| compound | space group | method | resistivity of a square wire of width 8 nm at 300 K [μΩ-cm] |
|---|---|---|---|
| hexagonal TaRhGa | P-62m, #189 | PBEsol | 54.8 |